First-principles data

At the HSE06 on r2SCAN geometries level, a Zn atom (bonded to 4 O; 2.98 Å from the defect) at an O vacancy (charge 0; the missing O was bonded to 1 In and 2 Ga; nearest metals Ga at 1.6 Å, Ga at 1.8 Å, In at 2.3 Å, Zn at 2.9 Å and Zn at 3.0 Å) in amorphous InGaZnO4 (a-InGaZnO4) (remark: such values missed their lab check; a learned potential made the glass) shows a quadrupole coupling C_Q of ⁶⁷Zn of -25.3 MHz.
According to r2SCAN meta-GGA, a Zn atom (bonded to 4 O at 1.95 to 2.09 Å) in amorphous In-Zn oxide (In:Zn = 1:3) (defect-free, quenched sample 1) (remark: such values missed their lab check; a learned potential made the glass) has a quadrupole coupling C_Q of ⁶⁷Zn of 21.9 MHz and a field-gradient asymmetry η of 0.80.
According to LAK on r2SCAN geometries, a Zn atom (bonded to 4 O; 3.68 Å from the defect) at an O vacancy holding one H (charge +1; as H on metal; the missing O was bonded to 2 In and 2 Zn; nearest metals Zn at 2.0 Å, In at 2.2 Å, Zn at 2.2 Å, In at 2.3 Å and Ga at 3.7 Å) in amorphous In-Ga-Zn oxide (In:Ga:Zn = 5:1:6) (remark: such values missed their lab check; a learned potential made the glass) has a quadrupole coupling C_Q of ⁶⁷Zn of -17.4 MHz.
At the HSE06 on r2SCAN geometries level, a Zn atom (bonded to 4 O; 3.90 Å from the defect) at an O vacancy holding two H (charge 0; as two H on metals; the missing O was bonded to 1 In and 3 Zn; nearest metals Zn at 2.0 Å, Zn at 2.1 Å, In at 2.4 Å, Zn at 2.6 Å and Zn at 2.6 Å) in amorphous In-Zn oxide (In:Zn = 1:5) (remark: such values missed their lab check; a learned potential made the glass) shows a quadrupole coupling C_Q of ⁶⁷Zn of 19.2 MHz.
At the r2SCAN meta-GGA level, a Zn atom (bonded to 4 O at 1.93 to 2.03 Å) in a-InGaZnO (In:Ga:Zn = 1:1:2) (quenched sample no. 3, free of defects) (remark: such values missed their lab check; a learned potential made the glass; the sign means little, as η is near 1) shows a quadrupole coupling C_Q of ⁶⁷Zn of -15.1 MHz and a field-gradient asymmetry η of 0.96.
At the r2SCAN meta-GGA level, a Zn atom (bonded to 4 O; 3.47 Å from the defect) (the higher in coupling of 2 such) at an O vacancy (charge +2; the missing O was bonded to 4 Zn; nearest metals Zn at 2.1 Å, Zn at 2.3 Å, Zn at 2.3 Å, Zn at 2.4 Å and Zn at 2.9 Å) in gallium zinc oxide (amorphous, 1 Ga per 5 Zn) (remark: such values missed their lab check; a learned potential made the glass) shows a quadrupole coupling C_Q of ⁶⁷Zn of 20.3 MHz and a field-gradient asymmetry η of 0.65.
At the r2SCAN meta-GGA level, a Zn atom (bonded to 4 O at 1.93 to 2.09 Å) in a-InGaZnO (In:Ga:Zn = 1:3:6) (quenched sample no. 2, free of defects) (remark: such values missed their lab check; a learned potential made the glass) shows a quadrupole coupling C_Q of ⁶⁷Zn of 24.0 MHz and a field-gradient asymmetry η of 0.36.
At the HSE06 on r2SCAN geometries level, a Zn atom (with a share of the trapped electrons; neighbours O at 1.98, 2.00 and 2.09 Å; nearest metal In at 2.58 Å; 1.82 Å from the defect) at an O vacancy (charge 0; the missing O was bonded to 3 In and 1 Zn; nearest metals In at 1.7 Å, Zn at 1.8 Å, In at 2.2 Å, In at 3.0 Å and In at 3.3 Å) in amorphous In-Zn oxide (In:Zn = 2:1) (remark: such values missed their lab check; a learned potential made the glass; it may ionize in a larger cell) shows a quadrupole coupling C_Q of ⁶⁷Zn of -21.7 MHz and a field-gradient asymmetry η of 0.08.
According to LAK on r2SCAN geometries, a Zn atom (bonded to 4 O; 3.10 Å from the defect) at an O vacancy holding one H (charge +1; as H on metal; the missing O was bonded to 2 In and 2 Zn; nearest metals In at 2.1 Å, In at 2.3 Å, Zn at 2.5 Å, Zn at 3.1 Å and In at 3.7 Å) in a-InGaZnO (In:Ga:Zn = 2:1:2) (remark: such values missed their lab check; a learned potential made the glass) has a quadrupole coupling C_Q of ⁶⁷Zn of 26.5 MHz.
At the r2SCAN meta-GGA level, a Zn atom (bonded to 4 O; 3.75 Å from the defect) at interstitial H (charge +1; as a hydroxyl; nearest metals Ga at 2.4 Å, Zn at 2.6 Å, In at 2.6 Å, Ga at 3.1 Å and Ga at 3.5 Å) in a-InGaZnO (In:Ga:Zn = 1:1:4) (remark: such values missed their lab check; a learned potential made the glass) shows a quadrupole coupling C_Q of ⁶⁷Zn of -19.8 MHz and a field-gradient asymmetry η of 0.34.
According to LAK on r2SCAN geometries, a Zn atom (bonded to 4 O; 2.34 Å from the defect) at interstitial H (charge +1; as a hydroxyl; nearest metals Zn at 2.3 Å, In at 2.6 Å, In at 2.7 Å, In at 2.9 Å and In at 2.9 Å) in a-InGaZnO (In:Ga:Zn = 2:1:1) (remark: such values missed their lab check; a learned potential made the glass) has a quadrupole coupling C_Q of ⁶⁷Zn of -17.6 MHz.
According to LAK on r2SCAN geometries, a Zn atom (bonded to 4 O; 2.61 Å from the defect) at interstitial H (charge +1; as a hydroxyl; nearest metals Zn at 2.3 Å, Zn at 2.4 Å, Ga at 2.5 Å, Zn at 2.5 Å and Zn at 2.6 Å) in gallium zinc oxide (amorphous, 1 Ga per 2 Zn) (remark: such values missed their lab check; a learned potential made the glass) has a quadrupole coupling C_Q of ⁶⁷Zn of 16.8 MHz.